First-principles data

Crystal & System & Functional & ∠(Br–Si–C)_max [deg] \\
\hline
gaseous SiMeBr3⁺ & doublet, cation of: tribromo(methyl)silane & ωB97X-D3(BJ) & 119 \\